{"formula": "Pt2SSe3", "case": "As_Se center (site 2 of 2) in a sheet, 1 in every 12 substituted", "xc": "r2SCAN meta-GGA", "remark": "doubtful", "vacuum work function [eV]": 5.64}
{"formula": "alpha-MoO3", "sg": "Pnma", "case": "Fe substituting for Mo, 25% Fe", "xc": "DFT-LDA", "total spin moment per cell [Bohr magnetons]": 2, "highest spin moment of any atom [Bohr magnetons]": 1.330}
{"formula": "IrPtSi(110) surface", "sg": "F-43m", "case": "slab thickness = 9.9 Å", "xc": "DFT (PBEsol)", "surface energy σ [J m-2]": 2.31}
{"formula": "RuI3", "sg": "P63/mcm", "case": "Co_Ru center, 1 in every 6 substituted", "xc": "r2SCAN meta-GGA", "remark": "doubtful: the cells may be in different spin or electronic states, so their differences needn't come from the stated change", "density of states N(E) averaged over approximately E_F ± 0.4 eV [states/eV per atom]": 0.580}
{"formula": "NiO", "sg": "P42/mmc", "xc": "r2SCAN+rVV10", "density of states N(E) averaged over approximately E_F ± 0.4 eV [states/eV per atom]": 0.350}
{"formula": "MgAg3", "sg": "C2/m", "case": "V_Ag (q = 0) center (site 1 of 3), supercell of 32 atoms", "xc": "r2SCAN meta-GGA", "average outward breathing displacement of the defect's nearest neighbours [Å]": -0.034, "maximum atomic displacement in the host lattice [Å]": 0.102}
{"formula": "Li2TeI6", "sg": "R-3", "xc": "HSE12s", "remark": "doubtful", "average electron effective mass [m_0]": 2.42}
{"formula": "HfZr2SnSe8", "sg": "P-3m1", "xc": "r2SCAN+D3(BJ)", "lattice parameter a [Å]": 3.787, "unit cell dimension c [Å]": 24.78}